Calculated properties

HSE06 on r2SCAN geometries run on a-InGaZnO4 obtained at a quenching rate of 270 K ps⁻¹, Zn atom (bonded to 4 O; 3.74 Å from the defect) at interstitial H (charge -1; as a hydroxyl; nearest metals Ga at 2.2 Å, Ga at 2.3 Å, Ga at 2.6 Å, Zn at 2.7 Å and Ga at 2.8 Å) (remark: such values missed their lab check; a learned potential made the glass; metals trap two of the electrons, and in HSE06 such forms are almost never as stable as charge +1; includes a lasting rearrangement of the glass) finished: nuclear quadrupole coupling constant C_Q of ⁶⁷Zn = 13.5 MHz